## RhNi3 (P63/mmc, hexagonal)
r²SCAN-L results
near-Fermi-level density of states (DOS, window half-width ≈ 0.2 eV): 1.474 states/eV per atom
spin polarization near EF: -75.38 %
largest atomic spin magnetic moment: 0.863 μB

## TiNb2(100) surface (I4/mmm, tetragonal), 11.4 Å film
HSE06 results
near-Fermi-level density of states (DOS, window half-width ≈ 0.2 eV): 0.960 states/eV per atom

## MnCoNiSe3 (P21/m, monoclinic), two-dimensional crystal, 1 layer
SOGGA results
remark: doubtful
near-Fermi-level density of states (DOS, window half-width ≈ 0.2 eV): 0.655 states/eV per atom
spin polarization near EF: 33.25 %
largest atomic spin magnetic moment: 3.099 μB

## La2SbSe (R-3m, rhombohedral)
vdW-DF-cx results
near-Fermi-level density of states (DOS, window half-width ≈ 0.2 eV): 0.440 states/eV per atom
Fermi velocity averaged over the Fermi surface: 5.626 10⁵ m/s

## BaPb3(0001) surface (R-3m, rhombohedral), 14.2 Å film
LDA results
near-Fermi-level density of states (DOS, window half-width ≈ 0.2 eV): 0.544 states/eV per atom

## NiZrGeAs (P4/nmm), (100) surface, 3.7 Å film
HSE06 results
remark: doubtful
near-Fermi-level density of states (DOS, window half-width ≈ 0.2 eV): 0.373 states/eV per atom

## CoNi4 (C2/m, monoclinic)
r²SCAN-L results
near-Fermi-level density of states (DOS, window half-width ≈ 0.2 eV): 1.204 states/eV per atom
spin polarization near EF: -75.26 %
largest atomic spin magnetic moment: 1.747 μB

## Hf2PdCu2 (P4/mbm), (100) surface, 6.8 Å film
OFR2 results
near-Fermi-level density of states (DOS, window half-width ≈ 0.2 eV): 0.906 states/eV per atom